DFT results

| crystal | symmetry | case | method | remark | result |
|---|---|---|---|---|---|
| β-silicon nitride | - | (Va_N–C_Si) defect complex, 3-fold Si-coordinated N site, mean distance 1.73 Å, total magnetic moment 1 μB for q = 0 and 0 μB for q = -1, metastable configuration for q = -1 | HISS | such values missed their lab check | reorganization energy in charge state 0, from the optimized geometry of charge state -1 1.51 eV; Huang–Rhys S of the final charge state 0 after a vertical transition at the geometry of charge state -1 26; effective vibrational quantum ħΩ at charge 0 along the generalized coordinate Q between charge states 0 and -1 52 meV; reorganization energy in charge state -1, from the optimized geometry of charge state 0 1.27 eV; Huang–Rhys S of the final charge state -1 after a vertical transition at the geometry of charge state 0 18; effective vibrational quantum ħΩ at charge -1 along the generalized coordinate Q between charge states 0 and -1 64 meV |
| hexagonal La2O3 | P-3m1 | Sb on La's site, net spin 0 μB at charge 0 and 1 μB at charge -1 | HSE06 | one charge is never the lowest (negative U); such values missed their lab check | reorganization energy in charge state 0, from the optimized geometry of charge state -1 2.03 eV; Huang–Rhys S of the final charge state 0 after a vertical transition at the geometry of charge state -1 72; effective vibrational quantum ħΩ at charge 0 along the generalized coordinate Q between charge states 0 and -1 26 meV; effective vibrational quantum ħΩ at charge -1 along the generalized coordinate Q between charge states 0 and -1 18 meV |